Computed values

## a free-standing (112) film of 8 cation layers cut from tetragonal (P42/nmc) HfO2, indexed on a 3.6 × 3.6 × 5.2 Å cell, with 3 × (O added as a peroxide) on each face per 36 Å² cell
r²SCAN+rVV10 results
remark: not checked against measurements; only metastable; rough
triplet energy relative to the singlet: 3.4 eV

## amorphous In-Ga oxide (In:Ga = 3:1), Ga atom (neighbours O at 1.85, 1.86 and 1.92 Å; H at 1.57 Å; nearest metal In at 3.15 Å; 1.57 Å from the defect) at an O vacancy holding one H (charge +1; as H on metal; the missing O was bonded to 2 In and 1 Ga; nearest metals Ga at 1.8 Å, In at 2.6 Å, In at 2.6 Å, Ga at 2.9 Å and In at 3.6 Å)
DFT (r2SCAN) results
remark: such values missed their lab check; a learned potential made the glass
⁷¹Ga quadrupole coupling constant (C_Q): -19.7 MHz
electric-field-gradient (EFG) asymmetry η: 0.82

## CH3CO on Ru(10-15)
r²SCAN+rVV10//rev-vdW-DF2 results
remark: the same calculation in rev-vdW-DF2 missed its lab check
E_form (ref. CH4(g), H2O(g), H2(g)): 1.24 eV

## the a fault with a vector of about [0 -0.15 0.33], which began as the W-rich antiphase boundary on (0 0 1) with displacement vector 1/3[0 0 1] in C11b WSi2
DFT (r2SCAN) results
remark: not checked against measurements; it slid to another displacement vector as it relaxed
antiphase boundary energy at the chemical potential of elemental Si: 2.411 J/m^2

## reaction AlH(CH3)2* + ScI3* → AlH(CH3)2I* + ScI2* on the Al/Sc-terminated Al3Sc(111) surface
optB88-vdW//rev-vdW-DF2 results
remark: this method puts whole depositions too far uphill
energy of reaction with all species adsorbed separately: 0.89 eV

## Si-Cl bond breaking in SiCl2(OH)-Cl (etchant: HF, solvent: water), 3 additional explicit water molecules, 1 M etchant, associative mechanism
LC-ωPBE-D3(BJ)/SMD//B3LYP-D4 results
remark: this method missed its lab check; the change with temperature is unreliable
log10 of the pseudo-first-order Eyring rate constant per bond in s⁻¹ at 80 °C and 1 mol/L etchant: 4.1

## gas-phase reaction AlMe2(CH2SiMe3) → AlMe2 + CH2SiMe3
ωB97M(2)//PBE0-D3(BJ) results
remark: not checked against measurements
bond strength as the dissociation enthalpy at T = 298 K: 359.3 kJ/mol

## α-Al2O3 (R-3c), P on O's site
r²SCAN with HSE06 band edges results
remark: such peaks were too low in GaN; this method missed its lab check on levels
emission peak energy for radiative hole capture in charge state -1: 3.42 eV

## InGaZnO4 (amorphous, low density, 5.24 g/cm³), H atom (of a hydroxyl; nearest O at 0.982 and 2.01 Å; its O has Ga at 1.86 Å (which has 4 O), Zn at 1.92 Å (4 O)) at interstitial H (charge +1; as a hydroxyl; nearest metals Ga at 2.4 Å, Zn at 2.4 Å, In at 3.1 Å, Ga at 3.3 Å and Ga at 3.3 Å)
HSE06 on r²SCAN geometries results
remark: such values missed their lab check, which had only other elements; a learned potential made the glass
nuclear quadrupole coupling constant C_Q of ²H: 0.245 MHz
electric-field-gradient (EFG) asymmetry η: 0.10

## aqueous conversion of [Ru(C6H4O2)(H2O)4]⁺ (octahedral, doublet, ligand bound by 2 phenolic O) to [Ru(C6H5O2)(OH)(H2O)3]⁺ (octahedral, doublet, ligand bound by 1 phenolic O and 1 phenolic OH, protonated at coordinated phenolic O), balanced by liquid water; ligand, in any protonation state: catecholate
ωB97M-V/SMD//B3LYP-D4 with no outer waters results
remark: not checked against measurements
standard Gibbs free energy change at 25 °C: 9.9 kJ/mol

## 5-layer stack of BN in Ab Bc Ca Bc Cb stacking, stacking listed bottom to top, anions in uppercase
rev-vdW-DF2 with spin-orbit coupling results
remark: not checked against measurements
ΔV (electrostatic potential averaged over atomic sites, layer 2 − layer 1, counted from the bottom): 163.1 mV
ΔV (electrostatic potential averaged over atomic sites, layer 3 − layer 2, counted from the bottom): 137.1 mV
ΔV (electrostatic potential averaged over atomic sites, layer 4 − layer 3, counted from the bottom): -133.9 mV
ΔV (electrostatic potential averaged over atomic sites, layer 5 − layer 4, counted from the bottom): -30.8 mV

## amorphous SiO2 with 4.1 OH per nm², reaction [C5H7O2]* + MoF6 → F* + [C5H7O2]MoF5* at a full inhibitor layer of acetylacetone (enol) (bound by Hacac → C5H7O2* + H*; 0.7 per nm²), 1.45 nm² cell, gas at 10 Pa
transition-state theory on optB88-vdW//r²SCAN+rVV10 results
remark: not checked against measurements; a product has no bond to the surface, and might desorb; an unconfirmed saddle; one patch of a glass that a learned potential made; other bonds change too; the product can fall back, so it assumes a further step that takes 1 s; the slab has a lower form; with estimated vibrations
base-10 logarithm of the per-site net rate in s⁻¹ at 250 °C, assuming no competing reactions: -4.0
base-10 logarithm of the per-site net rate in s⁻¹ at 400 °C, assuming no competing reactions: -5.8
base-10 logarithm of the per-site net rate in s⁻¹ at 550 °C, assuming no competing reactions: -7.0

## an O vacancy near the interface of amorphous ZrO2 on amorphous Al2O3, 0.6 Å into the amorphous ZrO2 from interface 2, at a site bonded to 1 Al + 3 Zr, Fermi level at the VBM of amorphous ZrO2, against O2 molecules
HISS results
remark: one site in one model; not checked against measurements
formation energy for a defect charge of +1: 2.42 eV
formation energy for a defect charge of 0: 6.53 eV

## gas-phase DEA channel HSCH2CH2SH + e⁻ → HSCHCH2SH⁻ (as loosely bound fragments) + H, parent molecule: 1,2-ethanedithiol
B2GP-PLYP-D3(BJ)//ωB97X-D3(BJ) results
remark: not checked against measurements
0 K thermochemical threshold energy: 1.46 eV

## the third transition state in the aqueous cleavage of the Si-Si bond of Si(SiH3)2(OH)-SiH3 (a cluster model of silicon) by F⁻, no further explicit waters, etchant at 1 mol/L, associative path; at this point: H transfer
B3LYP-D4/C-PCM results
Si–Si distance to the leaving group: 3.989 Å
modulus of the imaginary frequency ωi: 1027 cm⁻¹

## amorphous 3:1:2 indium-gallium-zinc oxide, O atom (bonded to 3 In and 1 Zn at 1.89 to 2.49 Å), melt-quench model no. 3, without defects
LAK on r²SCAN geometries results
remark: such values missed their lab check; a learned potential made the glass; the sign means little, as η is near 1
¹⁷O QCC (C_Q): 1.39 MHz